| Compound | Space group | Case | Functional | Remark | Result |
|---|---|---|---|---|---|
| CaRh<sub>2</sub>O<sub>6</sub> | P-31m | neutral rhodium vacancy defect (VRh), 27-atom cell | OFR2 | - | density of states within about 0.4 eV of the Fermi level 0.674 states/eV per atom; spin polarisation near the Fermi level 7.47 %; net spin moment of the cell 7.74 μB; largest spin moment on one atom 0.919 μB |
| InGa2P2Sb | Imm2 | - | DFT-HSE06 | - | calculated band gap 0.81 eV |
| GdAlO<sub>3</sub> | Imma | neutral aluminum vacancy defect (VAl), 40-atom cell | DFT-PBEsol | - | mean outward shift of the defect site's first shell of neighbours 0.101 Å; largest shift of a host atom 0.196 Å |
| Sr<sub>2</sub>CaIn<sub>2</sub>As<sub>4</sub> | P-1 | neutral indium-on-arsenic antisite (InAs) (next to 1 Ca, 3 In and 3 Sr), 36-atom cell, from the pure elements | AM05 | doubtful: it includes the strain energy of another functional's geometry | defect formation energy 1.76 eV |
| Mg<sub>4</sub>PtSn | R-3m | - | r2SCAN+SOC | - | density of states within about 0.4 eV of the Fermi level 0.387 states/eV per atom |
| Ag<sub>2</sub>PbMnCl<sub>6</sub> | R-3 | - | DFT-PBEsol | - | mean electron mass 1.42 m_e |
| Mn<sub>2</sub>SbVO<sub>6</sub> | P2<sub>1</sub>/c | - | r2SCAN+rVV10 | not the ground state; doubtful: it includes the strain energy of another functional's geometry | energy of formation -2.05 eV/atom |
| Sc<sub>3</sub>Cd<sub>2</sub>InO<sub>8</sub> | Cm | neutral oxygen vacancy defect (VO) (site 8 of 8), 28-atom cell, from the pure elements | SevenNet-l3i5 (machine-learned potential) | - | defect formation energy 2.81 eV |
| MgCuSi | P31m | neutral magnesium-on-silicon antisite (MgSi) (next to 3 Cu and 6 Mg), 27-atom cell, from the pure elements | DFT-PBEsol | - | defect formation energy 0.95 eV |
| NbVCo2 | P4/mmm | Ni substituting for Co, 1 in 16 | DFT-PBEsol | - | lattice constant a 2.781 Å; lattice constant c 6.499 Å; mean distance from the doped site to its 4 nearest neighbours 2.448 Å; change in volume per atom 0.231 % |
| ordered Hf<sub>0.5</sub>Ti<sub>0.5</sub>Te<sub>2</sub>(110) surface | Imma | 11.0 Å film | DFT-r2SCAN | - | electron affinity 5.13 eV |
| LiYW<sub>2</sub>O<sub>8</sub> | P2/c | substitutional sulfur on the oxygen site (SO) (site 3 of 4), 6.25% S | DD-r2SCANH | - | calculated widest gap near the Fermi level 4.378 eV; calculated gap between filled and empty levels 4.378 eV |
| Ti<sub>3</sub>Mo<sub>2</sub>Co | P4/mmm | - | MACE-MPA-0 (machine-learned potential) | - | volume 15.0 Å³/atom |
| TaCoGe | F-43m | - | GW (G0W0 from r2SCAN) | - | calculated widest gap near the Fermi level 1.377 eV; calculated gap between filled and empty levels 1.377 eV |
| YB<sub>4</sub> | P4/mbm | substitutional molybdenum on the yttrium site (MoY), 1 in 8 | DFT-HSE06 | - | density of states within about 0.4 eV of the Fermi level 0.124 states/eV per atom |
| ordered PbSe<sub>0.375</sub>S<sub>0.625</sub> | P2/m | - | DFT-r2SCAN | doubtful | hole mass (harmonic mean over directions) 0.143 m_e |
| CoPdNi<sub>14</sub> | Amm2 | - | DFT-r2SCAN | - | lattice constant a 8.129 Å; lattice constant b 4.983 Å; lattice constant c 8.606 Å |
| tetragonal SrHfO3 | I4/mcm | Lu substituting for Hf, 1 in 6 | N12 | doubtful: it includes the strain energy of another functional's geometry | substitution energy 3.42 eV |
| IrCo3Si2 | Pmc21 | neutral Si-on-Co antisite (next to 4 Co, 4 Ir and 5 Si), 24-atom cell, from the pure elements | SOGGA | doubtful: it includes the strain energy of another functional's geometry | defect formation energy 0.12 eV |
| NbFe<sub>4</sub>Rh | F-43m | substitutional hafnium on the niobium site (HfNb), 1 in 4 | DFT-PBEsol | - | lattice constant a 6.649 Å; mean distance from the doped site to its 16 nearest neighbours 2.805 Å; change in volume per atom 1.151 % |
| Au5Ag4Al | P4/mmm | (110) surface, 8.3 Å film | DFT (LDA) | doubtful: it includes the strain energy of another functional's geometry | surface energy 1.49 J/m2 |
| Bi<sub>4</sub>Si<sub>3</sub>O<sub>12</sub> | I-43d | substitutional titanium on the bismuth site (TiBi), 1 in 8 | AM05 | - | net spin moment of the cell 0.998 μB; largest spin moment on one atom 0.817 μB |
| AgTeO<sub>3</sub> | P2<sub>1</sub>/m | substitutional bromine on the tellurium site (BrTe) (6-fold site), 1 in 8 | r2SCAN+D3(BJ)-ATM | - | net spin moment of the cell 1 μB; largest spin moment on one atom 0.361 μB |
| NaHgSe | C2/m | - | PET-OMat-S (machine-learned potential) | - | shear modulus (Hill average) 3.83 GPa; Young's modulus (Hill average) 10.21 GPa; Poisson's ratio (Hill average) 0.332; longitudinal speed of sound in a polycrystal 1.685 km/s; transverse speed of sound in a polycrystal 0.846 km/s; elastic Debye temperature 89.67 K |